We ran r2SCAN on the (021) surface of BaNb2O6 (space group C2221) and found that its surface energy γ is 1.00 J/m2.

We ran r2SCAN on the (301) facet of lautite (AsCuS) and found that its surface energy γ is 0.44 J/m2.

We ran r2SCAN on the (100) surface of ScGa3N4 (space group Pmn21) and found that its surface energy γ is 1.77 J/m2.

When the O$_{32}$PdSn$_{7}$Sr$_{16}$ (001) surface (space group Pm) is calculated with r2SCAN, the surface energy γ is 0.77 J/m2.

When the PtTe$_{2}$Y$_{2}$ (01$\bar{1}$3) surface (space group P$\bar{3}$m1) is calculated with r2SCAN+rVV10 (remark: perhaps lowered by a distortion), the surface energy γ is 0.30 J/m2.

When the Ru$_{2}$TaZr (111) surface (space group Fm$\bar{3}$m) is calculated with r2SCAN, the surface energy γ is 2.35 J/m2.

We ran r2SCAN on the B$_{4}$Ga$_{18}$GdN$_{24}$Y (10$\bar{4}$) surface (space group P1) and found that its surface energy γ is 1.37 J/m2.

We ran r2SCAN+rVV10 on the B$_{2}$Ba$_{5}$BeN$_{6}$ (001) surface (space group P4/mmm) (remark: may be polar) and found that its surface energy γ is 0.81 J/m2.

We ran r2SCAN+rVV10 on the As$_{10}$CdCs$_{4}$Sb$_{4}$ (11$\bar{2}$) surface (space group C2) (remark: perhaps lowered by a distortion) and found that its surface energy γ is 0.19 J/m2.

When the AuHfIn (100) surface (space group F$\bar{4}$3m) is calculated with r2SCAN, the surface energy γ is 1.82 J/m2.

We ran r2SCAN on the BeMgO$_{4}$Pt (100) surface (space group Pnma) and found that its surface energy γ is 1.39 J/m2.

We ran r2SCAN on the (10-1) surface of Na2LiAl13Te20 (space group P1) and found that its surface energy γ is 0.18 J/m2.